Simulation summary

PBE gives Al2GaLa3O9 [P-3m1, trigonal] an a-axis lattice constant of 5.437 Å and a c of 6.662 Å.

HSEsol gives a (11-20) slab of B2NP [R3m, rhombohedral] (7.3 Å film) a VBM depth below vacuum of 5.5 eV.

PBE+D3(BJ) predicts that a neutral Ta-on-Mo antisite in NbMo2TaS8 [P-6m2] (36-atom cell) (remark: doubtful) has an average DOS within approximately ±0.4 eV of the Fermi level of 0.426 states/eV per atom.

HSE06@PBE predicts that the (001) surface of GeSiO4 [P21] (14.1 Å film) has a VBM depth below vacuum of 9.5 eV.

PBE gives a (100) slab of NiPtSi2 [Pmn21, orthorhombic] (5.3 Å film) a WF of 4.7 eV.

PBE gives ordered Sn0.125Si0.375Ge0.5 [Amm2, orthorhombic] an a-axis lattice constant of 4.064 Å, a cell length b of 8.161 Å and a c of 11.53 Å.

PBEsol predicts that a neutral platinum-on-copper antisite in Al2CuPt [P4/mmm, tetragonal] (32-atom cell) has an average outward displacement of the defect's nearest neighbors of 0.024 Å and a greatest distance moved by any host atom of 0.051 Å.

PBE0@PBE predicts that an atomically thin sheet of 1T-hafnium(IV) selenide [P-3m1, trigonal] (4 layers) has an electron affinity χ of 4.5 eV.

SCAN gives a sheet of InGaSeTe [R3m] (2 layers) (remark: doubtful) an electron affinity χ of 4.9 eV.

LDA predicts that RhO2 [P42/mnm] has an average DOS within approximately ±0.4 eV of the Fermi level of 0.590 states/eV per atom.

optB88-vdW predicts that Cl2CsISn [P4/mmm, tetragonal] has a K0 of 21 GPa.

RPBE predicts that Ag2KSbTe4 [I-42m, tetragonal] (remark: doubtful: it includes the strain energy of another functional's geometry) has a ΔEf of -0.2 eV per atom.